Calculated properties

PET-OMat-S (machine-learned potential) gives ordered Cu5Al0.5In0.5 (P-62m) a V/N of 12.9 Å³/atom.

MACE-MPA-0 (machine-learned potential) predicts that AuBTi (P-3m1) has a G_VRH of 32.16 GPa, a Hill-averaged Young's modulus of 85.00 GPa, a C11 of 220.7 GPa, a C12 of 71.77 GPa, a C13 of 37.95 GPa and a C33 of 79.70 GPa.

GAM gives NiSn2Zr6 (P-62m) (with the lattice vectors of Zr6NiGa2) a density of states N(E) averaged over approximately EF ± 0.2 eV of 0.804 states/eV per atom.

TM gives α-germanium selenide (-0.75% [010] uniaxial strain) a hole effective mass (harmonic mean over directions) of 1.064 mₑ.